At the r²SCAN+rVV10 level, KHfS3 (space group C2/c) shows an E(VB) − E(VB−1) of 0.00 eV.
According to r²SCAN+rVV10, Rb2NaLuI6 (space group Fm-3m) has an E(VB) − E(VB−1) of 0.00 eV.
According to r²SCAN+rVV10, C11H7O3Re (space group P-1) has an E(VB) − E(VB−1) of 0.01 eV.
According to r²SCAN+rVV10, C4H10Cl2N6O4Zn (space group P21/c) has an E(VB) − E(VB−1) of 0.00 eV.
At the DFT (r2SCAN) level, NaHgPO4 (space group Cmcm) shows an E(VB) − E(VB−1) of 0.00 eV.
According to DFT (r2SCAN), CsTlHg2F8 (space group P2/m) has an E(VB) − E(VB−1) of 0.02 eV.
According to r²SCAN+rVV10, C12H8Cl2N2Pb (space group C2/c) has an E(VB) − E(VB−1) of 0.00 eV.
At the r²SCAN+rVV10 level, Sr4BiPI2 (space group P2/m) shows an E(VB) − E(VB−1) of 0.32 eV.
At the r²SCAN+rVV10 level, C6H14N4O8S2 (space group Cc) shows an E(VB) − E(VB−1) of 0.01 eV.
At the r²SCAN+rVV10 level, Ba4CuInS6 (space group P21/c) shows an E(VB) − E(VB−1) of 0.00 eV.
According to DFT (r2SCAN), Ba4PtRe2O12 (space group C2/m) has an E(VB) − E(VB−1) of 0.23 eV.
At the DFT (r2SCAN) level, RbNdCr2O8 (space group P-3m1) shows an E(VB) − E(VB−1) of 0.02 eV.
According to DFT (r2SCAN), SnO(SO4) (space group C2/c) has an E(VB) − E(VB−1) of 0.14 eV.
According to DFT (r2SCAN), CuPdGaO4 (space group Imma) has an E(VB) − E(VB−1) of 0.00 eV.
According to r²SCAN+rVV10, Fr2AgAlCl6 (space group Fm-3m) has an E(VB) − E(VB−1) of 0.00 eV.
At the DFT (r2SCAN) level, LiMgInMo3O12 (space group P-1) shows an E(VB) − E(VB−1) of 0.04 eV.
According to DFT (r2SCAN), ZrTi2Ni4Sb4 (space group I-42m) has an E(VB) − E(VB−1) of 0.00 eV.
According to DFT (r2SCAN), YAgSiS4 (space group P21/m) has an E(VB) − E(VB−1) of 0.15 eV.
At the DFT (r2SCAN) level, TbErO2(O2) (space group Cm) shows an E(VB) − E(VB−1) of 0.10 eV.
At the DFT (r2SCAN) level, SrSiS3 (space group C2/m) shows an E(VB) − E(VB−1) of 0.01 eV.
According to r²SCAN+rVV10, C20H25NO5 (space group P1) has an E(VB) − E(VB−1) of 0.02 eV.
According to r²SCAN+rVV10, CdAlSbPo (space group R3m) has an E(VB) − E(VB−1) of 0.00 eV.
At the DFT (r2SCAN) level, NaLuCr2O8 (space group I-4m2) shows an E(VB) − E(VB−1) of 0.07 eV.
At the DFT (r2SCAN) level, LiInSi (space group F-43m) shows an E(VB) − E(VB−1) of 0.00 eV.
According to DFT (r2SCAN), Rb3DyTm2O6 (space group C2/m) has an E(VB) − E(VB−1) of 0.00 eV.
According to r²SCAN+rVV10, C12H19N3O2 (space group P-1) has an E(VB) − E(VB−1) of 0.16 eV.
According to DFT (r2SCAN), K2Ca(SO4)2 (space group R-3m) has an E(VB) − E(VB−1) of 0.00 eV.
At the DFT (r2SCAN) level, SrThV2O8 (space group I-4m2) shows an E(VB) − E(VB−1) of 0.00 eV.
According to r²SCAN+rVV10, RbPaSe2S (space group P4/mmm) has an E(VB) − E(VB−1) of 0.10 eV.
According to DFT (r2SCAN), K3ReO2(CN)4 (space group P-1) has an E(VB) − E(VB−1) of 1.10 eV.
According to DFT (r2SCAN), BaFeCd2H8 (space group P-3m1) has an E(VB) − E(VB−1) of 0.00 eV.
At the DFT (r2SCAN) level, Y3ScO6 (space group R-3) shows an E(VB) − E(VB−1) of 0.00 eV.